1. Ba1 In4 Pd2 Sr1 [Amm2]: r2SCAN states at the Fermi level per eV per atom of its element (Ba 5d) 0.34, states at the Fermi level per eV per atom of its element (Sr 4d) 0.28, states at the Fermi level per eV per atom of its element (Pd 4d) 0.15, states at the Fermi level per eV per atom of its element (In 5s) 0.057, states at the Fermi level per eV per atom of its element (In 5p) 0.43
2. C13H10ClN3OS [P-1]: r²SCAN+rVV10 nearest neighbours (H–N) 1.02 Å, nearest neighbours (C–H) 1.08 Å, nearest neighbours (C–O) 1.23 Å, nearest neighbours (C–N) 1.33 Å, nearest neighbours (C–C) 1.38 Å, nearest neighbours (C–S) 1.67 Å